Compound; Symmetry; Theory; Calculated energy gap [eV]
low-temperature monoclinic BaBiO3; P2_1/c, No. 14; DFT-HSE06; 0.70
barium calcium silicide BaCaSi; Pnma, No. 62; DFT-r2SCAN; 0.44
lead bismuth oxide Pb2Bi2O7; Cc, No. 9; DFT-HSE06; 1.49
MgSnO2F2; Pmma, No. 51; DFT-HSE06; 3.47